DFT results

Formula	System	Method	Remark	Result
a free-standing (100) film of 6 cation layers cut from antipolar orthorhombic (Pbca) ZrO2	indexed on a 10.1 × 5.3 × 5.1 Å cell, bare	r2SCAN+rVV10	not checked against measurements	⟨d$_{bond}$⟩ in cation layer 1 from the surface (both faces averaged) 2.088 Å; ⟨d$_{bond}$⟩ in cation layer 2 from the surface (both faces averaged) 2.147 Å; ⟨d$_{bond}$⟩ in cation layer 3 from the surface (both faces averaged) 2.153 Å
a free-standing (101) film of 2 cation layers cut from polar orthorhombic (Pmn21) HfO2	indexed on a 3.4 × 5.1 × 3.8 Å cell, bare, faces named by its polarization as cut	r2SCAN+rVV10	not checked against measurements; the film left that phase as it relaxed, and what it became depends on the search	average bond length d$_{avg}$ in cation layer 1 counted from the face on the positive side of the polarization 2.023 Å; average bond length d$_{avg}$ in cation layer 2 counted from the face on the positive side of the polarization 2.023 Å
nonpolar o-phase (Pbcn) Hf$_{0.5}$Zr$_{0.5}$O$_{2}$ (010) film with 6 layers of metal ions and vacuum on both sides	indexed on a 4.9 × 5.7 × 5.2 Å cell, Hf and Zr in alternate planes, bare	r2SCAN+rVV10	not checked against measurements	mean nearest-neighbor cation–anion distance in cation layer 1 from the face with higher E$_{vac}$ 2.042 Å; mean nearest-neighbor cation–anion distance in cation layer 2 from the face with higher E$_{vac}$ 2.087 Å; mean nearest-neighbor cation–anion distance in cation layer 3 from the face with higher E$_{vac}$ 2.089 Å; mean nearest-neighbor cation–anion distance in cation layer 4 from the face with higher E$_{vac}$ 2.089 Å; mean nearest-neighbor cation–anion distance in cation layer 5 from the face with higher E$_{vac}$ 2.087 Å; mean nearest-neighbor cation–anion distance in cation layer 6 from the face with higher E$_{vac}$ 2.044 Å